DFT results

InAlF4 (Imma); an optimally tuned hybrid (PBE-based, with a spin-orbit correction); calculated difference between the minimum direct gap and the fundamental gap with the optimally tuned hybrid functional: 0.14 eV
Ba2PbTiO6 (Fm-3m); an optimally tuned hybrid (PBE-based, with a spin-orbit correction); calculated difference between the minimum direct gap and the fundamental gap with the optimally tuned hybrid functional: 0.06 eV
CdGaAlSiAs4 (I-4); an optimally tuned hybrid (PBE-based, with a spin-orbit correction); calculated difference between the minimum direct gap and the fundamental gap with the optimally tuned hybrid functional: 0.00 eV
Y3InN4 (I4/mmm); an optimally tuned hybrid (PBE-based, with a spin-orbit correction); calculated difference between the minimum direct gap and the fundamental gap with the optimally tuned hybrid functional: 0.00 eV